Calculated properties

At the harmonic transition-state theory on RPBE//rev-vdW-DF2 level, the elementary step SiH4* → SiH3* + H* on (CH3)3CN-covered Mo(110) with 2.9 preadsorbed (CH3)3CN per nm² (1.75 nm² of surface per periodic cell) (remark: it may split as it lands) shows a log10 of the forward rate coefficient in s⁻¹ at 200 °C of 10.9, a log10 of the forward rate coefficient in s⁻¹ at 300 °C of 11.3 and a log10 of the forward rate coefficient in s⁻¹ at 400 °C of 11.6.